Computed values

Within r2SCAN+rVV10, Al-doped Pbcn HfO2 (6.25 cat.% Al) with compensating O vacancies on 1.56% of O sites (fully relaxed Hf30Al2O63 supercell, one special quasi-random structure) is found to have an effective coordination number (ECN) of Al of 5.4, a mean Al bond length of 1.908 Å, an effective coordination number (ECN) of Hf of 5.8, a mean Hf bond length of 2.076 Å, an effective coordination number (ECN) of O of 2.9 and a mean O bond length of 2.064 Å.
layered hexagonal (held flat) AlN with Ga on 33.3% of the cation sites (stress-free, one quasi-random Al32Ga16N48 cell) was studied in r2SCAN+rVV10, where its effective coordination number (ECN) of Al equals 4.4, its mean Al bond length equals 1.941 Å, its effective coordination number (ECN) of Ga equals 4.3, its mean Ga bond length equals 1.976 Å, its effective coordination number (ECN) of N equals 4.3 and its mean N bond length equals 1.952 Å.
Within r2SCAN+rVV10, La-doped wurtzite Al0.83Sc0.17N with La on 8.33% of cation sites (fully relaxed Al36Sc8La4N48 supercell, one special quasi-random structure) is found to have an effective coordination number (ECN) of Al of 3.9, a mean Al bond length of 1.912 Å, an effective coordination number (ECN) of La of 4.0, a mean La bond length of 2.311 Å, an effective coordination number (ECN) of Sc of 3.9 and a mean Sc bond length of 2.081 Å.
Within r2SCAN+rVV10, the 4-formula-unit perovskite SrTiO3 cell containing 2 Al in place of Ti and 1 vacant O site (most stable of the configurations tested, unstressed P4/mmm structure) (remark: not checked against measurements) is found to have an ECN of Al of 4.9, a largest deviation of Al from its ideal lattice site of 0.20 Å, a mean titanium–ligand distance of 1.961 Å, a minimum first-shell bond length R_min of Ti of 1.894 Å, an ECN of Ti of 5.9 and a largest deviation of Ti from its ideal lattice site of 0.05 Å.
(Ca, Zr)-codoped AlN in the rocksalt structure (8.33% and 8.33% of cation sites, respectively) (fully relaxed Al40Ca4Zr4N48 supercell, one special quasi-random structure) was studied in r2SCAN+rVV10, where its effective coordination number (ECN) of Al equals 5.7, its mean Al bond length equals 2.049 Å, its effective coordination number (ECN) of Zr equals 5.8, its mean Zr bond length equals 2.154 Å, its effective coordination number (ECN) of Ca equals 5.9 and its mean Ca bond length equals 2.249 Å.
Mg/Si co-substituted wurtzite AlN with cation-site fractions of 25% Mg and 25% Si (fully relaxed Al24Mg12Si12N48 supercell, one special quasi-random structure) was studied in r2SCAN+rVV10, where its effective coordination number (ECN) of Al equals 3.9, its mean Al bond length equals 1.885 Å, its effective coordination number (ECN) of Mg equals 3.9, its mean Mg bond length equals 2.035 Å, its effective coordination number (ECN) of Si equals 3.7 and its mean Si bond length equals 1.758 Å.
Within r2SCAN+rVV10, Zn+Hf co-substituted AlN in the zinc blende structure (cation site fractions: Zn 8.33%, Hf 8.33%) (fully relaxed Al40Zn4Hf4N48 supercell, one special quasi-random structure) is found to have an effective coordination number (ECN) of Al of 4.0, a mean Al bond length of 1.895 Å, an effective coordination number (ECN) of Hf of 4.0, a mean Hf bond length of 2.029 Å, an effective coordination number (ECN) of Zn of 4.0 and a mean Zn bond length of 2.033 Å.
vacancy-compensated Hf-doped zinc-blende Al0.67Sc0.33N (Hf on 6.25% and vacancies on 2.08% of cation sites) (fully relaxed Al28Sc16Hf3N48 supercell, one special quasi-random structure) was studied in r2SCAN+rVV10, where its effective coordination number (ECN) of Al equals 4.0, its mean Al bond length equals 1.913 Å, its effective coordination number (ECN) of Sc equals 4.0, its mean Sc bond length equals 2.075 Å, its effective coordination number (ECN) of Hf equals 3.9 and its mean Hf bond length equals 2.031 Å.